First-principles data

r2SCAN run on AgPt2Pd8 (C2/m) finished: elastic constant C44 = 78.6 GPa, elastic constant C55 = 38.1 GPa, elastic constant C66 = 78.0 GPa, elastic constant C15 = -17.2 GPa, elastic constant C25 = 0.7 GPa, elastic constant C35 = 18.2 GPa
r2SCAN run on Sc3S4 (C2/m) finished: elastic constant C44 = 46.0 GPa, elastic constant C55 = 47.7 GPa, elastic constant C66 = 37.6 GPa, elastic constant C15 = -0.6 GPa, elastic constant C25 = 3.1 GPa, elastic constant C35 = 11.8 GPa
r2SCAN run on AgCuF3 (P21/c) finished: elastic constant C11 = 98.8 GPa, elastic constant C12 = 52.2 GPa, elastic constant C13 = 65.2 GPa, elastic constant C22 = 82.5 GPa, elastic constant C23 = 62.8 GPa, elastic constant C33 = 129 GPa
r2SCAN run on CsH3P2O7·H2O (P-1) finished: elastic constant C44 = 12.0 GPa, elastic constant C55 = 6.5 GPa, elastic constant C66 = 7.8 GPa, elastic constant C14 = -2.1 GPa, elastic constant C15 = -2.4 GPa, elastic constant C16 = 3.7 GPa
r2SCAN+rVV10 run on ordered Cd0.5Zn0.5Te (R3m) finished: elastic constant C11 = 72.5 GPa, elastic constant C12 = 32.7 GPa, elastic constant C13 = 30.5 GPa, elastic constant C33 = 83.8 GPa, elastic constant C44 = 15.6 GPa, elastic constant C14 = -6.3 GPa
r2SCAN+rVV10 run on TaCu3Te3Se (R3m) finished: elastic constant C11 = 78.6 GPa, elastic constant C12 = 25.2 GPa, elastic constant C13 = 20.1 GPa, elastic constant C33 = 65.7 GPa, elastic constant C44 = 24.0 GPa, elastic constant C14 = 0.7 GPa
r2SCAN+rVV10 run on Ba5P2OS (Cmc21) finished: elastic constant C11 = 76.3 GPa, elastic constant C12 = 31.5 GPa, elastic constant C13 = 27.6 GPa, elastic constant C22 = 46.2 GPa, elastic constant C23 = 28.8 GPa, elastic constant C33 = 37.7 GPa
r2SCAN+U run on MnFe3Cr2P6O24 (P1) finished: elastic constant C11 = 213 GPa, elastic constant C12 = 127 GPa, elastic constant C13 = 121 GPa, elastic constant C22 = 233 GPa, elastic constant C23 = 119 GPa, elastic constant C33 = 245 GPa